| formula | space group | system | theory | remark | surface energy σ [J m-2] |
|---|---|---|---|---|---|
| barium cobalt arsenide (BaCo$_{6}$As$_{4}$) | I4/mmm | (101) facet, 7.4 Å thick | PBEsol | - | 1.53 |
| rubidium calcium tin selenide (Rb$_{2}$CaSn$_{2}$Se$_{4}$) | C2/m | (010) facet, 4.2 Å thick | PBEsol | - | 0.27 |
| scandium nickel boride (Sc$_{2}$Ni$_{6}$B) | Fm$\bar{3}$m | (111) facet, 17.3 Å thick | HSE06 | doubtful: it includes the strain energy of another functional's geometry | 1.65 |
| InAl$_{2}$BAs$_{4}$ (11$\bar{2}$0) | R3m | 7.9 Å thick | LDA | doubtful: it includes the strain energy of another functional's geometry | 0.59 |
| lead tin sulfide (Pb$_{4}$SnS$_{5}$) | C2/m | (100) facet, 12.0 Å thick | PBEsol | - | 0.43 |
| Cs$_{2}$TeCl$_{4}$Br$_{2}$ (100) | I4/mmm | 15.1 Å thick | BLYP | doubtful: it includes the strain energy of another functional's geometry | 0.03 |
| Ta-Mo-Cr compound Ta$_{3}$Mo$_{4}$Cr | P4/mmm | (110) facet, 4.5 Å thick | HSEsol | doubtful: it includes the strain energy of another functional's geometry | 3.22 |
| Ta-Pt compound TaPt$_{2}$ | I4/mmm | (110) facet, 11.9 Å thick | MACE-MPA-0 (machine-learned potential) | - | 1.77 |